According to ωB97X-D3(BJ), the transition state for the gas-phase protolysis reaction TaF4I + HI → TaF3I2 + HF (on the singlet potential energy surface) has a breaking tantalum–fluorine bond distance of 2.06 Å, a Mayer bond index of the breaking Ta···F bond of 0.59, a breaking hydrogen–iodine bond distance of 1.82 Å, a Mayer bond index of the breaking H···I bond of 0.60, a r(Ta–I) for the bond being formed of 2.93 Å and a Mayer bond index for the forming Ta-I bond of 0.50.